First-principles data

## surface of amorphous InGaZnO<sub>4</sub>, initially clean, on which O atoms at an areal density of 3.4 nm⁻² have each been replaced with 2 Br, reaction O(surface) + 2 HBr(g) → 2 Br(surface) + H2O(g), in-plane supercell area: 1.16 nm2
RPBE//r²SCAN+rVV10 results
remark: not checked against measurements; a rebuilt layer, which a real surface needn't reach; one patch of a glass that a learned potential made
cumulative average reaction energy up to this coverage, starting from zero: -1.77 eV
coverage-averaged reaction energy, 1.7 nm⁻² → this coverage: -1.18 eV

## silanol-terminated SiO<sub>2</sub>(101) in the α-cristobalite structure, α<sub>OH</sub> = 4.9 OH/nm² (single silanols only), reaction O-Sn(NMe2)3* + OH → O-Sn(NMe2)2(OH)* + NMe2 (ligand's substitution by a radical; following O-H* + Sn(NMe2)4 → O-Sn(NMe2)3* + HNMe2; the grafted Sn is bonded to one O of the surface), 1.63 nm² simulation cell
transition-state theory on ωB97M-V//r²SCAN+rVV10 with a CCSD(T) cluster correction results
remark: not checked against measurements; an electron probably moves on adsorption; the products lie above the transition state; the saddle may be that of another motion; the surface has already gained unpaired spins
log10 of the rate constant in s⁻¹ from the adsorbed state at 100 °C: 9.0
log10 of the rate constant in s⁻¹ from the adsorbed state at 200 °C: 9.7
log10 of the rate constant in s⁻¹ from the adsorbed state at 300 °C: 10.2
log10 of the rate constant in s⁻¹ from the adsorbed state at 400 °C: 10.6